First-principles data

- ordered HfSe$_{0.5}$Te$_{1.5}$ [P3m1], point defect P$_{\mathrm{Se}}$, sublattice concentration 1/4: optB88-vdW N(E) within ~0.4 eV of E$_F$ 0.364 states/eV per atom
- TiW$_2$VO$_8$ [Cm]: DFT-PBEsol ΔE$_f$ -2.32 eV per atom